Simulation summary

Calculations on a sheet of WMoSe3Te with DFT-r2SCAN yield a computed band gap of 1.49 eV.
With DFT-HSE06, we obtain for a 2D sheet of indium selenide (InSe) (+1.2% in-plane biaxial strain) a computed band gap of 2.01 eV.
Calculations on indium aluminum oxide (InAl3O6) (No. 146) with GW (G0W0 from PBE) yield a computed band gap of 5.56 eV.
Calculations on a 2D sheet of Sb4SeTe5 (+2% in-plane biaxial strain) with DFT-PBE yield a computed band gap of 0.36 eV.
With HSE06@PBE, we obtain for hafnium zirconium oxide (HfZrO4) (No. 11) a computed band gap of 6.25 eV.
With DFT-PBEsol, we obtain for the Sr-Al-Sn compound Sr3Al2Sn2 (No. 71) ((001) biaxial strain, ε∥ = +4.5%, ε⊥ = 0) a computed band gap of 0.00 eV.
Calculations on strontium calcium tin oxide (SrCaSn2O6) (No. 44) with DFT (LDA) yield a computed band gap of 2.35 eV.
With DFT (LDA), we obtain for Si3GeO8 (Pmmm) (+0.5% uniaxial strain along [100]) a computed band gap of 3.77 eV.